Simulation summary

formula; case; theory; remark; result
hydroxylated (001) face of anatase-phase TiO2 bearing 4.7 terminal OH groups per square nanometer; Ti atom (bonded to 4 Cl, and to O of the surface) of intact adsorbed TiCl4, adsorbed at an areal density of 0.78/nm²; r2SCAN on r2SCAN+rVV10 geometries; "the real surface's full reconstruction is left out; a bond of the surface opens; less sure, as electrons probably drifted into a level that the hole pulls down"; "Ti Bader charge (core-hole state, incl. hole charge) 1.85 e; adsorbate Bader electron gain in the core-hole state (overstates charge transfer) 0.47"
pristine TiN (100) facet; "surface Ti atom (bonded to 5 N, and to S of the adsorbate; 0.4 Å above the adsorbate-free surface's top heavy atom) beside adsorbed atomic S, adsorbed at an areal density of 0.86/nm²"; r2SCAN on r2SCAN+rVV10 geometries; a bond of the surface opens; "Bader charge on Ti in the ground state 1.85 e; Ti Bader charge (core-hole state, incl. hole charge) 1.52 e"